rev-vdW-DF2 predicts that an ordered monolayer of the carboxylic acid C7H5F9O2 (R-COOH → RCOO* + ½ H2, R = 1H,1H,2H,2H-perfluorohexyl) on unmodified tantalum (110) (3.72 molecules per nm², 2 per cell) (remark: this kind of calculation missed its lab check; a carboxylate has bent over, and binds through its carbon too) has a z_max(molecules) − z_max(uncoated surface), excluding H atoms of 10.3 Å.

r2SCAN+rVV10 gives one Mg adatom at the A step of Au(111), the step with a square microfacet (remark: this method missed its lab check on metal adatoms; the adatom is metastable, as it's lower once it enters or rearranges the surface) an energy change on adsorbing a free atom at the step's foot (negative if bound) of -3.107 eV.

DD-r2SCAN gives F on O's site next to a vacancy of Ga in beta-Ga2O3 (space group C2/m) (on the Ga site with 4 O neighbours at a mean 1.84 Å and the O site with 3 Ga neighbours at a mean 1.91 Å, net spin 3 μB at charge +1 and 2 μB at charge 0, in a metastable form at charge +1) (remark: such values missed their lab check) a Franck–Condon relaxation energy in charge state +1 after a vertical transition from charge state 0 of 1.22 eV, a mean number of phonons emitted (Huang–Rhys factor) on relaxing in charge state +1 from the charge 0 geometry of 33, an effective mode energy in charge state +1, one-dimensional +1/0 configuration coordinate of 32 meV, a Franck–Condon relaxation energy in charge state 0 after a vertical transition from charge state +1 of 1.57 eV, a mean number of phonons emitted (Huang–Rhys factor) on relaxing in charge state 0 from the charge +1 geometry of 40 and an effective mode energy in charge state 0, one-dimensional +1/0 configuration coordinate of 36 meV.

r2SCAN on r2SCAN+rVV10 geometries gives a C atom (bonded to 3 H and C; one of 4 alike) of intact adsorbed Zr(NEtMe)4 on bare monoclinic ZrO2(-111) (coverage 0.75 per nm²) a Bader atomic charge q(C) in the electronic ground state of 0.01 e, a Bader charge of C with the core hole (hole charge included) of -1.09 e, an adsorbate Bader electron gain in the core-hole state (overstates charge transfer) of 0.12 and a max–min spread in initial-state C 1s chemical shifts among like atoms of 0.21 eV.